Simulation summary

When a pair made of Li incorporated on the Zn sublattice and an In vacancy in InGaZnO4 (P2/m, monoclinic) (ordered alloy) is calculated with r2SCAN meta-GGA (remark: Li_Zn–v_In(-4) may not be converged; Li_Zn–v_In can rearrange into a lower defect), the trap level Et − Ev (3-/4-) is 1.38 eV.

When W on the Y site in YWN3 (C2/c, monoclinic) (on the 4e position, fractional coordinates 0, 0.09, 0.25) is calculated with HSE06 hybrid DFT, the trap level Et − Ev (3+/2+) is 1.43 eV, the trap depth Ec − Et (3+/2+) is 1.94 eV, the trap level Et − Ev (2+/+) is 1.83 eV, the trap depth Ec − Et (2+/+) is 1.54 eV, the trap level Et − Ev (+/0) is 2.42 eV and the trap depth Ec − Et (+/0) is 0.95 eV.